Simulation summary

Task: estimate the r2SCAN+SOC result for the (100) surface of ZrTiSi2 (Pmn21) (9.2 Å film).
Answer: calculated band gap 0.0 eV